Computed values

When the reaction Rh(cod)(Cp)* → Rh(cyclo[CCHCHCHCH])(cod)* + H* on Rh(111) (cod: 1,5-cyclooctadiene) is calculated with optB88-vdW//rev-vdW-DF2 (remark: the same calculation in rev-vdW-DF2 missed its lab check), the activation barrier from the adsorbed reactant is 0.46 eV and the energy of the transition state relative to the gas-phase reactant is -1.05 eV.
We ran DFT-PBEsol on Al₃CuLa [I4mm] (after r2SCAN structural relaxation) and found that its product ρλ of resistivity and mean free path (constant mean free path, along a) is 18.7 ×10⁻¹⁶ Ω m², its product ρλ of resistivity and mean free path (constant mean free path, along c) is 24.3 ×10⁻¹⁶ Ω m² and its product ρλ of resistivity and mean free path (constant mean free path, from the conductivity's mean over directions) is 20.3 ×10⁻¹⁶ Ω m².
When gaseous AlHF2 (name: difluorohydridoaluminium) is calculated with r2SCAN-D4//ωB97X-D3(BJ), the adiabatic ionization energy is 11.73 eV.
We ran ωB97M-V with measured sublimation enthalpies on the reaction MoCp(CO)2(NO)(g) + 14/5 CH3OH(g) → Mo(s) + 3/5 CpH(g) + 29/5 HCHO(g) + HCN(g) (remark: this method missed its lab check) and found that its reaction enthalpy at 298 K is 3.06 eV.
We ran B2GP-PLYP-D3(BJ)//ωB97X-D3(BJ) on the gas-phase ion-pair dissociation e⁻ + FCO → CO⁺ + F⁻ + e⁻ (remark: not checked against measurements) and found that its thermochemical threshold energy at 0 K is 12.18 eV.
When dissociative electron attachment to gas-phase Si(NCO)₂ forming NCO⁻ and Si(NCO) is calculated with B2GP-PLYP-D3(BJ)//ωB97X-D3(BJ) (remark: not checked against measurements), the thermochemical threshold energy at 0 K is 1.23 eV.
We ran r2SCAN + spin-orbit coupling + Boltzmann transport on Heusler Cu₂InSc [Fm-3m] (remark: the same calculation in r2SCAN missed its lab check) and found that its phonon-limited resistivity at 295 K is 14.2 μΩ cm, its phonon-limited resistivity at 373 K is 18.0 μΩ cm and its phonon-limited resistivity at 673 K is 32.2 μΩ cm.
When TS3 for Ge–O cleavage by H₃PO₄ in the GeO₂ cluster model GeF₃-OGe(OH)₃ in aqueous solution (3 further explicit waters, etchant at 1 mol/L, associative path; at this point: 2 H transfers) is calculated with ωB97M-V/SMD//B3LYP-D4, the Ge-O Wiberg bond order (bond to the leaving group) is 0.49, the intrinsic atomic orbital charge on the central Ge is 1.79 e and the intrinsic atomic orbital charge on the leaving O is -0.86 e.
When H interstitial in low-density amorphous InGaZnO₄ (5.24 g/cm³) (168-atom supercell, sample 1) is calculated with r2SCAN + transition-state theory (remark: a learned potential made the glass; the activation energy is too high, to judge by measurements), the activation energy of the defect's diffusivity (charge +1, 100 to 400 °C) is 1.34 eV and the log10 of the diffusivity's Arrhenius prefactor in cm²/s (charge +1, 100 to 400 °C) is -1.2.
When the reaction Hf(NMe2)4 → C8H23HfN4* + H* (by C-H scission; Hf(NMe2)4 = tetrakis(dimethylamido)hafnium) at a full inhibitor layer of butanal (bound by butanal → C4H7O* + H*; 3.8 per nm²) on bare C54 TiSi₂(001) surface (A = 1.57 nm² per cell) is calculated with r2SCAN+rVV10 (remark: an unconfirmed saddle; the inhibitors move aside, over an unknown barrier; the slab has a lower form), the Bader charge of the reacting Ti atom at the transition state is 1.24 e, the Bader charge of the reacting Si atom at the transition state is -0.57 e, the Bader charge of the reacting C atom at the transition state is 0.54 e and the Bader charge of the reacting H atom at the transition state is -0.43 e.
When wurtzite-type GaN with antimony substituted on 8.33% of the cation sites (cell and ions relaxed to zero stress, single Ga₄₄Sb₄N₄₈ SQS cell) is calculated with r2SCAN+rVV10 (remark: not checked against measurements), the longitudinal sound speed along c at open circuit is 7.55 km/s.
When Mo(CO)₆ adsorbed on amorphous SiO₂ functionalized with Si-CH₃ groups at 4.1 per nm² (molecular adsorption, coverage 0.69 nm⁻²) is calculated with r2SCAN+rVV10 (remark: one small patch, and a learned potential made the glass), the deformation energy of the surface is 0.01 eV, the deformation energy of the adsorbate is 0.01 eV, the interaction energy of the deformed adsorbate and surface is -0.57 eV and the nonlocal dispersion term of the adsorption energy is -0.39 eV.
We ran transition-state theory on HSE06-D3(BJ)//r2SCAN+rVV10 on the reaction Si2H6 → SiH2(SiH3)* + H* (opening one of the surface's Si-Si bonds) on H-terminated Si(100)-(2×1), one H per surface dimer atom (10 Pa gas pressure, 1.18 nm² cell) (remark: r2SCAN+rVV10 missed its lab check on sticking probabilities; with estimated vibrations) and found that its log10 of the rate constant of the reaction from the adsorbed state in s⁻¹ (250 °C) is -8.6.
When CH₃CH₂CH₂C* on Co/Si-terminated CoSi(100) is calculated with rev-vdW-DF2, the shortest bond from adsorbate C to surface Si is 1.83 Å, the shortest bond from adsorbate C to surface Co is 2.15 Å and the longest C-C bond length within the adsorbate is 1.53 Å.
When the gas-phase dissociative ionization e⁻ + GaH2(NMe2) → GaH2⁺ + NMe2 + 2 e⁻ is calculated with r2SCAN-D4//ωB97X-D3(BJ) (remark: not checked against measurements), the thermochemical threshold energy at 0 K is 10.38 eV.
We ran DFT-r2SCAN on an O vacancy holding one H in amorphous In-Ga-Zn oxide (In:Ga:Zn = 3:2:1) (charge -1, with H bonded to Ga at 1.63 Å, Zn at 1.83 Å, and 2.59 Å from the nearest O) (remark: a learned potential made the glass; this method's wavenumbers just missed their lab check) and found that its highest harmonic wavenumber of H is 1639 cm-1 and its Bader charge of H is -0.44 e.
We ran RPBE on substitutional Zn (Zn_Al) in aluminium (remark: the same calculation in PBEsol missed its lab check) and found that its isotropic principal value of the elastic dipole (positive if it expands the crystal) is -0.4 eV.
We ran a collision-limit estimate on PBE0-D3(BJ) with Lindemann falloff on the gas-phase reaction SiH2I2 → SiHI2 + H (remark: not checked against measurements) and found that its log10 of an upper bound on the rate constant in s⁻¹ (300 °C, in 100 Pa of N2) is -16.4.
We ran ωB97M-V/SMD//B3LYP-D4 with 12 explicit outer waters on the aqueous complexation reaction [In(H₂O)₆]³⁺ + C₇H₅N₂⁻ = [In(C₇H₆N₂)(OH)(H₂O)₄]²⁺ + H₂O (ligand, in any protonation state: benzimidazole) (remark: this method missed its lab check; the method's mean absolute error on like measurements is 1.8 log units) and found that its log10 of the binding constant at 25 °C is 14.7 and its standard Gibbs energy of reaction at 25 °C is -83.9 kJ/mol.
When the reaction O-H* + AlMe2(OiPr) → O-AlMe(OiPr)* + CH4 (first ligand exchange) on hydroxylated monoclinic HfO2(001), with 7.6 bridging OH per nm² (in-plane supercell area of 1.06 nm²) is calculated with rev-vdW-DF2//r2SCAN+rVV10 (remark: r2SCAN+rVV10 missed its lab check on barriers), the activation barrier (from the adsorbed state) is 0.66 eV, the transition-state energy (relative to the separated reactants) is -1.82 eV and the reverse barrier (from the adsorbed products) is 0.78 eV.
We ran r2SCAN+rVV10//rev-vdW-DF2 on Al(CH₃CH(CH₂)CH₃)2Cl/RhAl(110) (Al/Rh termination) (remark: the same calculation in rev-vdW-DF2 missed its lab check; an adsorbate has partly split) and found that its adsorption energy (negative if bound) is -2.42 eV and its formation energy (against Al(s), CH4(g), HCl(g) and H2(g)) is 2.20 eV.
We ran DFT-r2SCAN on antipolar orthorhombic (Pbca) HfO2 with Al on 6.25% of the cation sites, Sc on 6.25% of the cation sites and compensating vacancies on 3.12% of the O sites (stress-free, one quasi-random Hf28Al2Sc2O62 cell) (remark: not checked against measurements) and found that its calculated band gap (counting any defect levels) is 4.4 eV.
We ran CCSD(T)//ωB97X-D3(BJ) on the dissociative attachment of a free electron to AsOCl (gas phase, products AsCl⁻ and O) (remark: not checked against measurements) and found that its thermochemical threshold energy at 0 K is 3.95 eV.
When the SeH⁺ + NH₂ + 2e⁻ channel in electron ionization of gas-phase SeH(NH₂) is calculated with r2SCAN-D4//ωB97X-D3(BJ) (remark: not checked against measurements), the thermochemical threshold energy at 0 K is 12.02 eV.
When the Br_Ni defect 2.1 Å beneath the Al/Ni-terminated (110) surface of NiAl is calculated with rev-vdW-DF2 (remark: this method missed its lab check on pure metals; metastable, as a structure with a displaced host atom lies over 1 eV lower), the substitution energy (Br taken from gaseous HBr minus ½ H2, Ni returned to ferromagnetic solid Ni) is 3.86 eV and the segregation energy (from the like site 4.2 Å deep, negative if this site is favored) is -0.87 eV.
When SiH₂F adsorbed on the W(110) surface is calculated with rev-vdW-DF2, the net Bader charge on the adsorbate is -0.57 e, the work function change on adsorption (one adsorbate per 1.14 nm²) is 0.22 eV and the highest harmonic wavenumber of the adsorbate is 1588 cm-1.
We ran DFT-HSE06 on C incorporated on the N sublattice (C_N) in aluminium nitride (charge +2, spin 1/2, about Cs symmetry, nucleus: Al with 4 N at 1.86 to 2.01 Å, 3.02 Å from the atom with the most spin, mean of 2 alike) (remark: this charge is never the stable one; the ground state is unsure; the isotropic part lacks core polarization) and found that its isotropic ²⁷Al hyperfine coupling a is 23.6 MHz and its axial ²⁷Al hyperfine coupling b (A∥ = a + 2b) is 3.16 MHz.
When the complex formed by a Si antisite on the C site and interstitial H (Si_C–Hᵢ) in 4H-carborundum (4H polytype, charge 0, spin 1/2, on the hexagonal site of C, about Cs symmetry, nucleus: C with 4 Si at 1.87 to 1.89 Å, 3.61 Å from the atom with the most spin) is calculated with r2SCAN on HSE06 geometries (remark: this charge is never the stable one; in a test radical the isotropic part was over 25% off the all-electron value), the isotropic ¹³C hyperfine coupling a is 43.0 MHz and the axial ¹³C hyperfine coupling b (A∥ = a + 2b) is 4.18 MHz.
We ran HSE06 ΔSCF on r2SCAN+rVV10 geometries on a C atom (in C4H12NSi; bonded to 3 H and C; one of 2 alike) of reacted SiH3(NEt2) (split into C4H12NSi (on Al and O) and H (on Al)) on bare (0001) surface of α-Al₂O₃ (at a coverage of 0.73/nm²) (remark: not checked against measurements; other products may be lower) and found that its core-level C 1s binding-energy shift (relative to C bonded to 3 H and C in gaseous SiH3(NEt2)) is -0.47 eV.
We ran scalar-relativistic CCSD(T) on a two-atom system of uncharged Ar and Ta in free space (spin-polarized (unrestricted), lowest state found) (remark: unlike r2SCAN's) and found that its net number of unpaired spins (2.2 Å apart) is 3.
We ran RPBE//rev-vdW-DF2 on a layer of adsorbed CH3C(NCH3)2 on the Al/Sc-terminated Al₃Sc(111) slab (2.03 nm² cell, Me-amd: N,N'-dimethylacetamidinate) (remark: not checked against measurements; a forced packing, past saturation) and found that its mean formation energy per adsorbate (4.4 per nm², against CH4(g), NH3(g) and H2(g)) is 6.52 eV.
We ran DD-RSH-CAM on interstitial Cu (Cuᵢ) in lead zirconate titanate 50/50 [R3m] (remark: a lower state may be missing; less sure for a partly filled d or f shell; a charge may not be stable; this method missed its lab check) and found that its transition level above valence band (+3/+2) is 0.03 eV and its transition level below conduction band (+3/+2) is 4.35 eV.